compound	case	method	remark	Ru 3d5/2 core-level binding energy (CLBE, Fermi-level reference, aligned to one measured peak) [eV]	Ru 3d5/2 BE shift from the substrate signal [eV]
adsorbate-free Ru(0001)	surface Ru atom (bonded to 9 Ru, and to In of the adsorbate; level with the adsorbate-free surface's top heavy atom; one of 3 alike) beside reacted InCl3 (split into ClIn (on Ru) and 2 × Cl (on Ru)), adsorbed at a surface density of 0.99 × 10¹⁴ per cm²	RPBE ΔSCF on r2SCAN+rVV10 geometries	its lab check passed, but had no case like this; other products may be lower	279.62	-0.38